Computed values

Mo(110), with half a layer of O in threefold hollows (2×1), surface Mo atom (bonded to 2 O and 10 Mo, and to N of the adsorbate; 1.0 Å below the adsorbate-free surface's top heavy atom) beside reacted Hf(NMe2)4 (split into C6H18HfN3 (on Mo and O) and C2H6N (on Mo)), coverage 0.89 per nm² by r2SCAN ΔSCF on r2SCAN+rVV10 geometries (remark: its lab check passed, but had no case like this; other products may be lower) → BE(Mo 3d5/2) relative to the Fermi edge with single-line experimental calibration 228.40 eV, binding energy offset of the molybdenum 3d5/2 photoemission peak from the substrate's own peak 0.50 eV, Mo 3d5/2 core-level shift excluding final-state screening, relative to the same line of the substrate 0.55 eV, final-state component of the Mo 3d5/2 CLS (referenced to the substrate line) -0.05 eV